First-principles data

## HfSe2 (P42/nmc), at 2 GPa
HSE06 results
calculated energy band gap: 0.8 eV
lab value: HfSe2 (phase not stated) at ambient pressure: band gap 1.13 eV (indirect, bulk)